DFT results

* Pm-3m CoAl(110) on R-3m KSmS2(10-14): r2SCAN+rVV10 (remark: this method failed a lab check: work of separation) work of separation 0.986 J/m²
* hexagonal Ti (0001) on orthorhombic YF3 (010): r2SCAN+rVV10 (remark: this method failed a lab check: work of separation) work of separation 0.956 J/m²
* La0.5Y0.5ScO3/SrZr0.5Hf0.5O3 heterostructure (substrate: La0.5Y0.5ScO3(001)): a dielectric-dependent hybrid+SOC hole barrier from the first layer into the second 0.543 eV, computed first layer's gap 6.31 eV, computed second layer's gap 6.09 eV
* cubic LaRh2 (111) on hexagonal Mg (0001): r2SCAN+rVV10 work of separation 2.22 J/m², shortest distance across 2.66 Å, contact potential -0.818 eV
* Mo2CuAl5 in P4/mmm, #123: DFT-r2SCAN volume 14.5 Å³ per atom
* La0.5Bi0.5AlO3/KTa0.25Sb0.75O3 heterostructure (substrate: NaTaO3(001)): a dielectric-dependent hybrid+SOC hole barrier from the first layer into the second 1.04 eV, computed first layer's gap 4.57 eV, computed second layer's gap 3.73 eV
* TaW in Fd-3m: DFT-r2SCAN shear modulus 75 GPa, Young's modulus 206 GPa
* F-43m ZnS(111)A on P-3m1 AgScSe2(10-10): r2SCAN+rVV10 work of separation 1.13 J/m², shortest distance across 2.39 Å, interface dipole -0.996 eV